Calculated properties

Task: estimate the TPSS result for CrFe2Al (P4/mmm) (remark: doubtful: it includes the strain energy of another functional's geometry).
Answer: energy of formation -0.15 eV per atom

Task: estimate the SevenNet-l3i5 (machine-learned potential) result for Sc2Sb4O8BrCl (I4/mmm).
Answer: energy of formation -1.93 eV per atom

Q: What does r2SCAN+SOC give for PdPtAuZn (I4/mmm)?
A: The energy of formation is -0.34 eV per atom.

Task: estimate the SG4 result for KNbSe₂ (P6₃/mmc).
Answer: energy of formation -1.03 eV per atom

Q: What does hybrid DFT (HSE06) give for InAsS₂ (R3̄m) (remark: doubtful: it includes the strain energy of another functional's geometry)?
A: The energy of formation is -0.10 eV per atom.

Task: estimate the hybrid DFT (HSE06) result for InSnTe₂ (P4/mmm) (remark: doubtful: it includes the strain energy of another functional's geometry).
Answer: energy of formation -0.30 eV per atom

Task: estimate the DFT (r2SCAN) result for Ti₄Ge₃O (Cmmm).
Answer: energy of formation -0.85 eV per atom

Task: estimate the DFT-PBEsol result for LiBSe₂ (I4̄2d).
Answer: energy of formation -0.56 eV per atom